When ZnGeSbP [Pna21] is calculated with r²SCAN+rVV10, the electron DOS mass is 0.82 m₀, the lightest principal electron mass is 0.22 m₀, the effective electron mass m$_{n}$* in the direction of largest mass is 1.66 m₀, the vertical energy gap from the conduction band edge to the next band up is 0.29 eV, the valence-band DOS effective mass is 0.68 m₀ and the smallest principal effective mass of holes is 0.42 m₀.

We ran r²SCAN+rVV10 on Cs$_{2}$S$_{2}$O$_{3}$·H$_{2}$O [C2/m, monoclinic] and found that its theoretical bandgap is 4.7 eV.